Computed values

HSE06-D3(BJ)//r2SCAN+rVV10 predicts that the reaction Hf* + F* + CH3OH(g) → Hf(OCH3)* + HF(g) at a top Hf atom (originally bonded to 5 F and 1 O) on amorphous HfO2 with 6.7×10¹⁴ F atoms/cm² (simulation cell with a 1.19 nm² cross-section parallel to the surface) (remark: not checked against measurements; one patch of a glass that a learned potential made; the surface is metastable, as it has a lower form) has a reaction energy of ligand uptake of -0.03 eV.
r2SCAN+rVV10 predicts that the reaction Al* + F* + Hhfac(g) → Al(hfac)* + HF(g) at a top Al atom (originally bonded to 5 F) on surface site with coordination number 5 on α-AlF3(01-12) (simulation cell with a 1.92 nm² cross-section parallel to the surface) (remark: not checked against measurements) has a reaction energy of ligand uptake of -1.25 eV.
HSE06-D3(BJ)//r2SCAN+rVV10 predicts that the reaction Al(NH3)* + NH3(g) → Al(NH3)2* at a top Al atom (originally bonded to 3 F and 3 O) on α-Al2O3(0001) slab with a fluorinated surface holding 10.2 F per nm² (with surface reconstruction, 1.37 nm² surface cell) (remark: not checked against measurements; a state may be metastable; the starting site has a lower form; the surface has many rebuilt forms, and lower ones may exist) has a reaction energy of ligand uptake of -1.02 eV.